DFT results

Q: What does ωB97M(2)//PBE0-D3(BJ) give for the gas-phase reaction NbO(NEtMe)3 → NbO(NEtMe)2 + NEtMe (remark: not checked against measurements)?
A: The bond dissociation enthalpy, ΔH_298 is 355.1 kJ/mol.

Q: What does r²SCAN-D4//PBE0-D3(BJ) give for the gas-phase reaction TiCl(NH2)3 → Ti(NH2)3 + Cl?
A: The bond dissociation enthalpy, ΔH_298 is 461.9 kJ/mol.

Task: estimate the ωB97M-V//PBE0-D3(BJ) result for the gas-phase reaction MoF4Cl → MoF4 + Cl.
Answer: bond dissociation enthalpy, ΔH_298 254.3 kJ/mol, ΔG_r at 298 K and 1 bar 213 kJ/mol, ΔG_r at 500 K and 1 bar 185 kJ/mol and ΔG_r at 700 K and 1 bar 158 kJ/mol

Q: What does ωB97M(2)//PBE0-D3(BJ) give for the gas-phase reaction WBr6 → WBr5 + Br (remark: spin-orbit coupling is treated only roughly)?
A: The bond dissociation enthalpy, ΔH_298 is 131.9 kJ/mol.

Task: estimate the r²SCAN-D4//PBE0-D3(BJ) result for the gas-phase reaction AsCl2Br → AsCl2 + Br.
Answer: bond dissociation enthalpy, ΔH_298 254.1 kJ/mol

Q: What does r²SCAN-D4//PBE0-D3(BJ) give for the gas-phase reaction Ni(CO)3(SMe2) → Ni(CO)2(SMe2) + CO (remark: this method missed its lab check)?
A: The bond dissociation enthalpy, ΔH_298 is 135.3 kJ/mol.

Q: What does PBE0-D3(BJ) give for the gas-phase reaction InCpMe2 → InCpMe + Me (remark: not checked against measurements)?
A: The bond dissociation enthalpy, ΔH_298 is 242.1 kJ/mol and the reaction entropy at 298 K and 1 bar is 171 J/(mol K).

Q: What does r²SCAN-D4//PBE0-D3(BJ) give for the gas-phase reaction SiCl(OMe)3 → SiCl(OMe)2 + OMe (remark: not checked against measurements)?
A: The bond dissociation enthalpy, ΔH_298 is 473.3 kJ/mol.